Simulation summary

| formula | system | theory | remark | Ga 1s BE shift (initial state only) vs. mean Ga BE of the defect-free film [eV] | initial-state Ga 1s core-level binding energy shift relative to the same atom in the defect-free structure [eV] |
|---|---|---|---|---|---|
| underdense amorphous InGaZnO<sub>4</sub> of density 5.24 g/cm³ | Ga atom (bonded to 4 O; 3.78 Å from the defect) at interstitial H (charge +1; as a hydroxyl; nearest metals Zn at 2.4 Å, Zn at 2.4 Å, In at 2.7 Å, In at 2.7 Å and In at 2.7 Å) | r²SCAN | not checked against measurements; a learned potential made the glass; without the cell's charged background, about 0.2 eV higher per unit of positive charge; with the core hole its sign may differ | -0.07 | 0.09 |
| amorphous-phase Ga<sub>2</sub>O<sub>3</sub> | Ga atom (neighbours O at 1.83, 1.86 and 1.87 Å; H at 1.55 Å; nearest metal Ga at 3.04 Å; 1.55 Å from the defect) at an O vacancy holding one H (charge -1; as H on metal; the missing O was bonded to 3 Ga; nearest metals Ga at 1.3 Å, Ga at 1.6 Å, Ga at 2.6 Å, Ga at 3.5 Å and Ga at 3.5 Å) | r²SCAN | not checked against measurements; a learned potential made the glass; metals trap two of the electrons, and in HSE06 such forms are almost never as stable as charge +1; without the cell's charged background, about 0.2 eV higher per unit of positive charge; with the core hole its sign may differ | 0.20 | 0.12 |